Computed values

- copper gallium chloride CuGaCl4 (space group #20): DFT-HSE06 calculated VBM–CBM gap 3.71 eV
- lanthanum gadolinium bromide LaGdBr6 (space group #146): r²SCAN+rVV10 (remark: the magnetic order is undecided) magnetic moment 0.88 μB/atom
- 4H-SiC, doped with 10^20.3 cm⁻³ Al and 10^19.8 cm⁻³ Ge, grown at 2200 °C with anion share 1: our DFT code (r²SCAN) log₁₀ of the free-hole density n_h in cm⁻³ 20.11, acceptor ionization energy E_A 0.160 eV, log₁₀ solid solubility (cm⁻³) 20.65, supersaturation Δμ -0.360 eV
- KAsF6 (space group #148): DFT-r2SCAN magnetic moment 0.00 μB/atom
- calcium platinum hydride CaPtH4 (space group #140): DFT-r2SCAN enthalpy of formation -0.48 eV per atom
- Pd on Pd(100), at 710 K and 100 ML/s: VASP (PBE) diffusion barrier on the terrace 0.737 eV, log₁₀ of the island number density in cm⁻² 12.35, uncovered seed fraction at 1 ML 6.81 %, fraction of atoms incorporated into the seed layer by exchange 0.0 %
- sodium ruthenium rhodium phosphide Na2Ru3Rh3P5 (space group #119), (001) face: r²SCAN+rVV10 surface formation energy 0.64 J m⁻²
- aluminum rhodium fluoride AlRhF6 (space group #148): DFT-r2SCAN enthalpy of formation -2.80 eV per atom